First-principles data

crystal, symmetry, system, method, remark, ΔE_f [eV per atom]
Na2TlInI4, Imma, -, GGA-PBEsol, -, -1.02
MnFe3Ga4, P4/mmm, -, GGA-PBEsol, -, -0.14
Ti3NbAl8, Cm, -, rev-vdW-DF2, doubtful: it includes the strain energy of another functional's geometry, -0.42
CuSbTe2, Cmmm, -, LDA, doubtful: it includes the strain energy of another functional's geometry, 0.08
HfTiVTe6, P3m1, -, rev-vdW-DF2, -, -0.60
MgSn2CdTe4, P2/m, -, BEEF-vdW, -, -0.40
BaGe3S4, Cmmm, -, PET-OMat-S (machine-learned potential), -, -0.56
ScMn3Cu12, P4/mmm, -, MACE-MPA-0 (machine-learned potential), not the ground state, 0.05
SrNiPdSi, P-6m2, -, r²SCAN, -, -0.59
Ag3GeF7, R3m, -, PET-MAD-S 1.6 (machine-learned potential), -, -1.78
NbPt2Se6, C2/m, -, rSCAN, doubtful: it includes the strain energy of another functional's geometry, -0.52
CdMnSSe, Pmm2, spins ferromagnetic, SCAN+rVV10, doubtful: it includes the strain energy of another functional's geometry, -0.82
Mo3Pt5, Cmmm, -, r²SCAN, -, -0.22
Ti2TaMo5, P42/mmc, -, GGA-PBEsol, -, -0.11
IrCo2PtAl4, R-3m, -, MACE-MPA-0 (machine-learned potential), -, -0.77
Sc3Ir2Hg3, P-62m, -, r2SCAN+SOC, -, -0.71
HfZr2N3, P21/m, -, MACE-MPA-0 (machine-learned potential), -, -1.78
Zr2SbP, P63/mmc, -, PET-OMat-S (machine-learned potential), -, -1.14
SrCu2O4, I41/a, -, GGA-PBEsol, -, -1.36
NiHgF6, R-3, -, AM05, doubtful: it includes the strain energy of another functional's geometry, -1.36
C7H6N2S8, C2, -, rVV10, -, 0.10
Nb4ZrC3, P63/mmc, -, MACE-MPA-0 (machine-learned potential), -, -0.49
Hf2N2O, I4/mmm, -, MS0, -, -2.37
CdAlSbSe, R3m, -, GGA-PBEsol, -, -0.37